Simulation summary

At the r2SCAN on r2SCAN+rVV10 geometries level, a surface O atom (bonded to Si, and to Al of the adsorbate; 0.1 Å above the adsorbate-free surface's top heavy atom) beside the adsorbed product of the step O-H* + AlMe2(OiPr) → O-AlMe(OiPr)* + CH4 on amorphous SiO$_2$ with 4.1 OH groups/nm² (adsorbate coverage of 0.69 per nm²) (remark: one small patch, and a learned potential made the glass; the surface is metastable, as it has a lower form; the product may have lower forms) shows an O Bader charge (ground state) of -1.61 e and a final-state partial charge on O from Bader analysis, including the charge of the core hole of -0.88 e.

At the r2SCAN level, the $\mathrm{Ga_{In}}$–$\mathrm{N_{O}}$ center in bixbyite In$_2$O$_3$ (charge +1, on the In site with 6 O at 2.13 to 2.23 Å, atom: O with 1 N at 1.56 Å and 2 In at 2.23 to 2.26 Å, 1.6 Å from the defect) shows a net Bader charge on O in the ground state of -0.93 e and a Bader charge difference Δq of O (defective minus pristine crystal) of 0.36 e.

At the r2SCAN level, the $\mathrm{S_{O}}$–$\mathrm{Y_{Hf}}$ center in monoclinic HfO$_2$ in P2$_1$/c (defect charge +3, O site with CN = 3, host d(O–Hf) = 2.04–2.14 Å) shows a Bader charge on a single O atom at 1.7 Å from the defect centre of -1.23 e, a Bader charge on a single O atom at 2.2 Å from the defect centre of -1.38 e, a Bader charge on a single O atom at 2.4 Å from the defect centre of -1.33 e, a Bader charge on a single Hf atom at 2.6 Å from the defect centre of 2.56 e, a Bader charge on a single Hf atom at 2.9 Å from the defect centre of 2.58 e and a Bader charge of one O atom 3.1 Å from the defect center (lower value of the 2 types at that distance) of -1.36 e.

According to r2SCAN, the $\mathrm{Al_{Zr}}$–$\mathrm{Al_{Zr}}$ center in monoclinic ZrO$_2$ (in the q = 0 charge state) has an avg. Bader charge (2 O sites, 0.7 Å from defect center) of -0.81 e, an avg. Bader charge (2 O sites, 2.7 Å from defect center) of -1.40 e, an avg. Bader charge (2 O sites, 2.8 Å from defect center) of -1.44 e, an avg. Bader charge (2 O sites, 3.1 Å from defect center) of -1.38 e, an avg. Bader charge (2 O sites, 3.3 Å from defect center) of -1.39 e and a Bader charge on a single Zr atom at 3.4 Å from the defect centre of 2.62 e.